formula & functional & remark & rate per path of descending the step by a hop (25 °C) [s⁻¹] & rate per path of descending the step by a hop (100 °C) [s⁻¹] & rate per path of descending the step by a hop (250 °C) [s⁻¹] & rate per path of descending the step by a hop (400 °C) [s⁻¹] \\
\hline
isolated Pt adatom at a close-packed step edge of Ag(100) & transition-state theory on PBEsol with r2SCAN+rVV10's prefactor & the same calculation in r2SCAN+rVV10 missed its lab check on barriers; the adatom is metastable, as it's lower once it enters or rearranges the surface & 5.4e-14 & 7.7e-09 & 0.0057 & 10 \\
isolated Mg adatom at a close-packed step edge of Nb(110) & transition-state theory on r2SCAN+rVV10 with PBEsol's prefactor & this method missed its lab check on barriers; the program warned about an electronic state; the slab's magnetism may be an artefact & 1200 & 89000 & 1.2e+07 & 1.9e+08 \\
isolated Sn adatom at a close-packed step edge of Mo(110) & transition-state theory on RPBE with r2SCAN+rVV10's prefactor & the same calculation in r2SCAN+rVV10 missed its lab check on barriers & 1.3 & 350 & 220000 & 7.7e+06 \\
isolated Mg adatom at a close-packed step edge of Al(100) & transition-state theory on r2SCAN+rVV10 & this method missed its lab check on barriers & 450 & 52000 & 1.2e+07 & 2.4e+08 \\
single Mn atom adsorbed at an A-type, square-microfaceted step of Pt(111) & transition-state theory on r2SCAN+rVV10 with PBEsol's prefactor & this method missed its lab check on barriers; the slab's magnetism may be an artefact & 1.4e+06 & 2.5e+07 & 6.7e+08 & 4.2e+09 \\